Simulation summary

Crystal, System, Theory, Remark, Nuclear quadrupole coupling constant C_Q of ¹⁷O [MHz], EFG asymmetry parameter η
amorphous InGaZnO4 of low density (5.24 g/cm³), "O atom (bonded to 1 Ga and 2 Zn; to 1 Ga and 3 Zn without the defect; 3.20 Å from the defect) at an O vacancy holding two H (charge 0; as two H on metals; the missing O was bonded to 2 Ga and 1 Zn; nearest metals Zn at 1.7 Å, Ga at 2.0 Å, Ga at 2.7 Å, Zn at 2.8 Å and Zn at 3.5 Å)", r²SCAN, such values missed their lab check; a learned potential made the glass; includes a lasting rearrangement of the glass, 4.34, 0.35